With SCAN, we obtain for cubic CoTa2 (Fm-3m, no. 225) a net spin moment of 0.4 μB/atom.